Simulation summary

We ran r2SCAN with spin–orbit coupling on C14H18O2 (P-1) and found that its spin splitting ΔE$_{VB}$ is 0.00 meV, its k-linear spin-splitting coefficient of the valence band is 0.00 eV Å, its spin-orbit-induced spin splitting in the conduction band is 0.00 meV and its CB spin-splitting coefficient α is 0.00 eV Å.
We ran r2SCAN with spin–orbit coupling on monoclinic BaLaCdTaO$_6$ (Cm) and found that its spin splitting ΔE$_{VB}$ is 12 meV, its k-linear spin-splitting coefficient of the valence band is 0.28 eV Å and its spin-orbit-induced spin splitting in the conduction band is 98 meV.
We ran r2SCAN with spin–orbit coupling on monoclinic C$_{14}$H$_{20}$O$_8$ (C2) and found that its spin splitting ΔE$_{VB}$ is 0.00 meV and its spin-orbit-induced spin splitting in the conduction band is 0.00 meV.
When orthorhombic CuPO$_3$ (Pbcm) is calculated with r2SCAN with spin–orbit coupling, the spin splitting ΔE$_{VB}$ is 0.00 meV, the k-linear spin-splitting coefficient of the valence band is 0.00 eV Å, the spin-orbit-induced spin splitting in the conduction band is 0.00 meV and the CB spin-splitting coefficient α is 0.00 eV Å.
We ran r2SCAN with spin–orbit coupling on Fr2KGa3F12 (R-3m) and found that its spin splitting ΔE$_{VB}$ is 0.00 meV, its k-linear spin-splitting coefficient of the valence band is 0.00 eV Å, its spin-orbit-induced spin splitting in the conduction band is 0.00 meV and its CB spin-splitting coefficient α is 0.00 eV Å.
We ran r2SCAN with spin–orbit coupling on tetragonal barium strontium hafnium oxide BaSr$_2$Hf$_2$O$_7$ (I4/mmm) and found that its spin splitting ΔE$_{VB}$ is 0.00 meV, its k-linear spin-splitting coefficient of the valence band is 0.00 eV Å, its spin-orbit-induced spin splitting in the conduction band is 0.00 meV and its CB spin-splitting coefficient α is 0.00 eV Å.
We ran r2SCAN with spin–orbit coupling on monoclinic bismuth indium aluminum selenide BiIn$_2$AlSe$_6$ (C2/c) and found that its spin splitting ΔE$_{VB}$ is 0.00 meV, its k-linear spin-splitting coefficient of the valence band is 0.00 eV Å, its spin-orbit-induced spin splitting in the conduction band is 0.00 meV and its CB spin-splitting coefficient α is 0.00 eV Å.
We ran r2SCAN with spin–orbit coupling on triclinic C$_{16}$H$_{10}$F$_2$O$_3$ (P$\bar{1}$) and found that its spin splitting ΔE$_{VB}$ is 0.00 meV, its k-linear spin-splitting coefficient of the valence band is 0.00 eV Å, its spin-orbit-induced spin splitting in the conduction band is 0.00 meV and its CB spin-splitting coefficient α is 0.00 eV Å.
When Mg2PdF8 (C2/m) is calculated with r2SCAN with spin–orbit coupling, the spin splitting ΔE$_{VB}$ is 0.00 meV, the k-linear spin-splitting coefficient of the valence band is 0.00 eV Å, the spin-orbit-induced spin splitting in the conduction band is 0.00 meV and the CB spin-splitting coefficient α is 0.00 eV Å.
We ran r2SCAN with spin–orbit coupling on monoclinic sodium tungsten nitride Na$_3$WN$_3$ (Cc) and found that its spin splitting ΔE$_{VB}$ is 0.00 meV, its spin-orbit-induced spin splitting in the conduction band is 0.00 meV and its CB spin-splitting coefficient α is 0.05 eV Å.
We ran r2SCAN with spin–orbit coupling on tetragonal BaSe$_2$S (P$\bar{4}$2$_1$m) and found that its spin splitting ΔE$_{VB}$ is 0.00 meV, its k-linear spin-splitting coefficient of the valence band is 0.05 eV Å and its spin-orbit-induced spin splitting in the conduction band is 0.00 meV.
We ran r2SCAN with spin–orbit coupling on monoclinic potassium strontium actinium sulfide KSr$_2$AcS$_4$ (P2/m) and found that its spin splitting ΔE$_{VB}$ is 0.00 meV, its k-linear spin-splitting coefficient of the valence band is 0.00 eV Å, its spin-orbit-induced spin splitting in the conduction band is 0.00 meV and its CB spin-splitting coefficient α is 0.00 eV Å.